AuBe5-type HfNi5 by HSE06 hybrid DFT => calculated Eg 0.00 eV
Cd1 Mg1 Pb1 Se4 Zn1 (I-4), +2% axial strain along [110] at fixed cross-section by DFT (PBEsol) => calculated Eg 1.18 eV